First-principles data

According to ωB97M-V//ωB97X-D3(BJ), the gas-phase ion-pair formation e⁻ + P(vinyl)2 → P(vinyl)⁻ (rearranged) + C2H3⁺ + e⁻ (remark: not checked against measurements) has a thermochemical onset at 0 K of 10.95 eV.

At the DFT (r2SCAN) level, a substitutional S impurity at the O site (S(O)) in monoclinic zirconium oxide (oxygen site having 3 zirconium neighbours, mean distance 2.09 Å, excess of spin-up over spin-down worth 0 μB at charge +4 and 1 μB at charge +3) (remark: it has rearranged away from the named sites; one charge is never the lowest (negative U); one vibration describes it poorly; such barriers missed their lab check, and real ones can be far lower) shows a classical barrier for electron capture at charge state +4 (configuration-coordinate diagram) of 0.72 eV and an Eb (Marcus), electron capture, q = +4 of 0.10 eV.

At the HSE06 on r2SCAN geometries level, an O vacancy (charge +1; the missing O was bonded to 1 In and 2 Zn; nearest metals In at 1.9 Å, Zn at 2.4 Å, Zn at 2.7 Å, Ga at 3.2 Å and Ga at 3.4 Å) in amorphous InGaZnO4 with a low mass density of 4.75 g cm⁻³ (remark: not checked against measurements; a learned potential made the glass; this form is never the stable one in HSE06) shows a standard deviation of the full EPR spectrum due to In, Ga and H hyperfine splittings of 509.9 mT, an overall ESR hyperfine broadening from In, Ga and H nuclei (standard deviation σ, single dominant nucleus excluded) of 24.1 mT and a spin participation ratio (as a fraction of a cell of about 170 atoms) of 0.023.

At the r2SCAN+rVV10 on rev-vdW-DF2 geometries level, an ordered monolayer of the thiol C10H5F17S (R-SH → RS* + ½ H2, R = 1H,1H,2H,2H-perfluorodecyl) on clean Ta(110) (2.61 molecules per square nanometre, with 1 in the computational cell) (remark: this kind of calculation missed its lab check; such changes were mostly too negative) shows a work function shift relative to the uncoated surface of -0.88 eV.